Calculated properties

Crystal  Space group  Case  Theory  Remark  Result
Mn₃Sn  -  (101̄0)-oriented film, about 9 Å thick, with Pt for the outermost Sn  HSE06  -  calculated E_gap 0.00 eV
Cd₃PbSnTe₅  Cm  -  PBEsol  doubtful: the cell and its end members may not have kept one structure  energy of mixing ΔE_mix (reference states: PbSn₄Te₅ and PbCd₄Te₅, both in space group I4/m) -2.619 meV per atom
AgCu₈Pt₃  C2/m  (001) surface plane, 19.2 Å film  r2SCAN  -  mean distance to the closest neighbouring atom 2.569 angstrom
Ag₂SrZn  R3̄m  (112̄0) surface plane, 9.1 Å film  r2SCAN+SOC  -  surface energy 0.77 J/m²